compound	space group	system	functional	result
cubic RuAl	Pm$\bar{3}$m, #221	Cl trapped at a vacancy of Al, Cl coordinated by 8 Ru and 6 Al	r2SCAN	smallest ħω of the three localized Cl modes in a rigid host lattice 20 meV; second-lowest of the three local vibrational mode energies of Cl (host atoms fixed) 20 meV; vibrational quantum hν of Cl in a rigid host (stiffest of three modes) 20 meV
trigonal Ta$_2$N	P$\bar{3}$1m, #162	Cl trapped at a vacancy of Ta, Cl coordinated by 5 Ta and 4 N	r2SCAN	smallest ħω of the three localized Cl modes in a rigid host lattice 22 meV; second-lowest of the three local vibrational mode energies of Cl (host atoms fixed) 31 meV; vibrational quantum hν of Cl in a rigid host (stiffest of three modes) 42 meV
hexagonal Ru	P6$_3$/mmc, #194	chlorine diffusing interstitially, rate-limiting transition state for 3D diffusion, Cl adjacent to 7 Ru	r2SCAN	energy ħω of the lower of the two Cl modes transverse to the diffusion path (frozen lattice) 66 meV; higher Cl vibrational frequency ħω normal to the jump path in a rigid host lattice 69 meV
cubic AuAl$_2$	Fm$\bar{3}$m, #225	interstitial chlorine atom (Cl$_{i}$), another low-energy configuration, Cl with 2 Al and 2 Au neighbors and 1.67 Å from the closest Al site of the perfect crystal, host Al pushed off-site	r2SCAN	smallest ħω of the three localized Cl modes in a rigid host lattice 17 meV; second-lowest of the three local vibrational mode energies of Cl (host atoms fixed) 33 meV; vibrational quantum hν of Cl in a rigid host (stiffest of three modes) 37 meV